Simulation summary

We ran r2SCAN on the vacancy-mediated jump of one V solute atom into an adjacent vacant Ru site in ruthenium (Ru) in No. 194 (2.7 Å jump with fractional vector 1, 1, 0) (remark: not checked against measurements) and found that its energy barrier Eb is 1.39 eV. We ran HSE06-D3(BJ)//r2SCAN+rVV10 on the reaction Al* + 3 F* + 2 NMe3(g) → Al vacancy + AlF3(NMe3)2(g) at a top Al atom (originally bonded to 3 O and 3 F) on fluorinated α-Al2O3(0001), θ(F) = 15.3 nm⁻² (1.37 nm² cell) (remark: not checked against measurements) and found that its ΔE_rxn per atom removed (overall reaction) is 1.67 eV. When a Si atom (in C4H10OSi; bonded to O and C, and to 2 O of the surface) of the adsorbed product of the step O-H* + O-Si(nPr)(OMe)2* → (O)2Si(nPr)(OMe)* + MeOH (earlier: Si(nPr)(OMe)3 binds at O-H and loses OMe as MeOH) on a-SiO2 with OH coverage of 4.1 nm⁻² (coverage 0.69 per nm²) is calculated with PBEsol ΔSCF on r2SCAN+rVV10 geometries (remark: not checked against measurements; one small patch, and a learned potential made the glass; the surface is metastable, as it has a lower form; the product may have lower forms), the core-level Si 2p3/2 binding-energy shift (relative to Si bonded to 3 O and C in gaseous Si(nPr)(OMe)3) is 0.95 eV. When the mean line of the regular Si atoms inside the amorphous SiO2 in a stack of SiO2-covered Si3N4 (model 2) is calculated with r2SCAN ΔSCF on HSE06 geometries (remark: one small model of the interface; the frozen core made Si's shifts 12% too large in test molecules; includes this model's interface dipole), the Si 2p core-level shift with respect to the mean binding energy in the a-Si3N4 interior is 1.95 eV. When a ligand-transfer intermediate in the gas-phase reaction NbF5 + Al(CH3)3 → Nb(CH3)F4 + Al(CH3)2F (singlet, with both the old and the new bonds) is calculated with ωB97X-D3(BJ), the entropy minus the summed entropies of the isolated reactants, all at 1 bar and 298 K is -179.6 J/(mol K) and the sum of Hirshfeld charges on the atoms of the first reactant is -0.07 e. We ran rev-vdW-DF2 on r2SCAN+rVV10 geometries on one W adatom on free-standing monolayer 1H-MoS2 with three vacant S columns around one ring (remark: the same calculation in r2SCAN+rVV10 missed its lab check; may not be converged) and found that its transition-state energy relative to the isolated atom, for passage through the sheet is -5.79 eV and its transition-state energy for passing through the sheet, relative to an adatom on the pristine sheet is -3.66 eV. When an O atom (bonded to 2 In, 1 Ga and 1 Zn; 3.04 Å from the defect) at an O vacancy holding two H (charge 0; as two H on metals; the missing O was bonded to 2 Ga and 1 Zn; nearest metals Ga at 1.7 Å, Ga at 1.9 Å, Zn at 2.0 Å, Zn at 3.8 Å and In at 3.9 Å) in amorphous InGaZnO4 is calculated with LAK on r2SCAN geometries (remark: such values missed their lab check; a learned potential made the glass), the ¹⁷O quadrupole coupling constant (C_Q) is 2.58 MHz. We ran r2SCAN+rVV10 on a freestanding (112)-oriented tetragonal Hf0.5Zr0.5O2 (P42/nmc) thin film with a thickness of 8 cation layers (indexed on a 3.6 × 3.6 × 5.2 Å cell, Hf and Zr in alternate planes, with 1 × (O replaced by NH) on each face per 37 Å² cell) (remark: not checked against measurements; it may have no barrier to the lower form; only metastable) and found that its mean bond length of N bound to 4 cations (inside the film) is 2.12 Å and its mean Bader charge of N bound to 4 cations (inside the film) is -1.65 e. We ran scalar-relativistic r2SCAN on the silicon–bromine neutral-atom pair in isolation (lowest electronic state found) and found that its E(next) − E(lowest) for the electron configurations found at R = 0.3 Å is 0.51 eV, its E(next) − E(lowest) for the electron configurations found at R = 0.35 Å is 0.76 eV, its E(next) − E(lowest) for the electron configurations found at R = 0.4 Å is 0.52 eV, its E(next) − E(lowest) for the electron configurations found at R = 0.45 Å is 0.06 eV, its E(next) − E(lowest) for the electron configurations found at R = 0.5 Å is 0.23 eV and its E(next) − E(lowest) for the electron configurations found at R = 0.6 Å is 0.08 eV. When the reaction Sn* + 4 F* + SiH4(g) → Sn vacancy + SnHF3(g) + SiH3F(g) at a top Sn atom (originally bonded to 6 F) on SnF4(001) (1.65 nm² cell) is calculated with rev-vdW-DF2//r2SCAN+rVV10 (remark: r2SCAN+rVV10 missed its lab check on which materials etch), the ΔE_rxn per atom removed (overall reaction) is 2.25 eV. When interstitial C next to interstitial O in diamond cubic Si in Fd-3m (charge +1, spin 1/2, about Cs symmetry, nucleus: O with 3 Si at 1.77 to 1.84 Å, part of the defect, 2.53 Å from the atom with the most spin) is calculated with DD-PBE0 on HSE06 geometries (remark: sensitive to the k-mesh), the isotropic ¹⁷O hyperfine constant A_iso is 2.27 MHz, the ¹⁷O axial hyperfine parameter b with A∥ = a + 2b is 0.30 MHz, the ¹⁷O CQ is 5.91 MHz and the Voronoi spin population of the atom is 0.000 electrons. We ran r2SCAN with semicore states on an In atom (bonded to 6 O at 2.11 to 2.36 Å) in amorphous In-Ga-Zn-O (In:Ga:Zn = 1:3:6) (defect-free, quenched sample 4) (remark: such values missed their lab check, which had only other elements; a learned potential made the glass) and found that its quadrupole coupling constant C_Q of ¹¹⁵In is 173 MHz. When the reaction Si-C + NH3 → Si-NH2 + H-C of one molecule with one Si-C bond in a-SiOC (9 at.% C, H-free, Si42C10O64 supercell) (at one 1.96 Å bond picked for a low product, with the attacked Si bonded to 3 O and 1 C, and the leaving C to 4 Si at angles of 105°, 106° and 127° to the bond) is calculated with r2SCAN on r2SCAN+rVV10 geometries (remark: not checked against measurements; the glass is a bond-switching model; other bonds change too), the ΔE(free molecule + empty glass → pre-reaction complex) is -0.32 eV. When the reaction SiI2CH3* → SiICH3* + I* on Si-terminated NbSi2(10-12) is calculated with r2SCAN+rVV10//rev-vdW-DF2 (remark: the same calculation in rev-vdW-DF2 missed its lab check), the energy barrier for the surface reaction from the adsorbed initial state is 0.11 eV. When O at the Σ11 (113)[1-10] symmetric tilt grain boundary in fcc Ir (substituting for Ir, 1.17 solute atoms per nm²) is calculated with r2SCAN, the shortest O-Ir contact is 1.92 Å, the Bader charge of the O solute is -0.82 e and the GB expansion along the plane normal, referenced to the clean GB is -0.02 Å. When the dissociation step *Ti(C6H6)(NH2) → *Ti(NH2) + *C6H6 on the (100) facet of TiN terminated by both N and Ti is calculated with harmonic transition-state theory on r2SCAN+rVV10//rev-vdW-DF2 (remark: the same calculation in rev-vdW-DF2 missed its lab check on barriers), the log10(kf/s⁻¹) at 200 °C is -5.5, the log10(kf/s⁻¹) at 300 °C is -2.1, the log10(kf/s⁻¹) at 400 °C is 0.3 and the log₁₀(k_−1/s⁻¹), reverse step, per site with θ = 1 for each reacting adsorbate, T = 300 °C is 11.9. We ran ωB97M-V//r2SCAN+rVV10 on the reaction O-H* + HfCl4 → O-HfCl3* + HCl (first ligand exchange) on bixbyite In2O3(111) with a bridging hydroxyl coverage of 3.4 OH/nm² (1.78 nm² cell) (remark: r2SCAN+rVV10 missed its lab check on barriers; other bonds change too; the saddle may be that of another motion) and found that its reverse barrier from the adsorbed products is 0.07 eV and its overall energy barrier including desorption (largest rise from any state to a later one) is 1.80 eV. We ran TASK on O vacancy in the vicinity of the a-InGaZn4O7/a-Al2O3 interface (2.6 Å into the amorphous InGaZn4O7 from interface 2, at a site bonded to 3 In) (remark: one site in one model; not converged with the cell's size; a lower structure may be missing; the same calculation in HSE06 missed its lab check) and found that its effective correlation energy U_eff at charge state +1 is -0.11 eV. When F⁻ attack on Si(OH)3-H in water with cleavage of the Si–H bond (3 further explicit waters, etchant at 1 mol/L, associative path) is calculated with ωB97M-V/C-PCM//B3LYP-D4 (remark: this method missed its lab check), the ΔG‡(25 °C, largest rise from reactants or any earlier minimum) is 67.7 kJ mol⁻¹ and the log₁₀(k_TST/s⁻¹) per bond (25 °C, [etchant] = 1 M) is 0.9. We ran r2SCAN on Si on C's site next to a vacancy of C in C in Fd-3m (in its lowest form at each charge) and found that its relaxation volume of the defect with charge -1, electron chemical potential at the VBM is 3.1 Å^3, its trace of the relaxation volume tensor for q = -1, EF at the CBM is 2.2 Å^3, its lower bound over defect orientations of the formation energy change per unit tensile biaxial strain in the (001) plane, charge -1, Fermi level at VBM is -195 meV/%, its upper bound over defect orientations of the formation energy change per unit tensile biaxial strain in the (001) plane, charge -1, Fermi level at VBM is -133 meV/%, its dE_f/dε for uniaxial stress ∥ [110] (ε > 0 in tension, q = -1, EF = E_VBM, min. over orientations) is -263 meV/% and its max. dE_f/dε over orientations (uniaxial stress ∥ [110], tensile ε > 0, q = -1, EF = E_VBM) is 82 meV/%. When O interstitial in a TaN(001)/amorphous Al2O3/TaN(001) stack with 4.8 additional O per nm² (3.3 Å inside the electrode from interface 1, 8.0×10¹³ per cm²) is calculated with LAK (remark: one site in one model; not checked against measurements), the formation energy at the Fermi energy of the electrode, using the O2 molecule as the chemical potential reference is -1.46 eV. We ran TASK on r2SCAN geometries on boron-doped Si3Ge (P-4m2) containing 1.9×10²⁰ cm⁻³ of substitutional B_Ge (1.56% of that sublattice) (ordered alloy, periodic array of neutral dopants, at the undoped r2SCAN lattice, no spin-orbit coupling) (remark: the same calculation in HSE06 missed its lab check) and found that its rigid-band optical mass of the undoped host at the same hole density is 0.286 m_e and its unscreened Drude plasma frequency of the pure host with equivalent rigid-band hole doping is 0.952 eV. We ran scalar-relativistic PBE0 on the potassium–hafnium neutral-atom pair in isolation (lowest electronic state found, relative to the separate atoms) (remark: not checked against measurements; lacks spin-orbit coupling, which matters here) and found that its energy relative to the separated atoms at R = 2.8 Å is 0.086 eV and its energy relative to the separated atoms at R = 3 Å is -0.066 eV. We ran r2SCAN with spin–orbit coupling + Boltzmann transport with a constant relaxation time on intermetallic ScPdGa in No. 62 (r2SCAN structure, axes b < a < c) (remark: the same calculation in r2SCAN missed its lab check on Hall coefficients for a constant mean free path; a component's sign depends on the scattering that is assumed; so anisotropic that a polycrystal's value can lie far from the mean) and found that its ordinary RH (B ∥ a, B → 0, 295 K) is 5.04 ×10⁻¹⁰ m³/C, its ordinary Hall coefficient R0 at 295 K in a weak field parallel to b (negative for electron-like carriers) is 1.24 ×10⁻¹⁰ m³/C, its normal Hall coefficient at 295 K in a weak magnetic field parallel to c (negative for n-type conduction) is 0.744 ×10⁻¹⁰ m³/C and its orientation-averaged normal Hall coefficient at 295 K (low field, negative for n-type conduction) is 2.34 ×10⁻¹⁰ m³/C.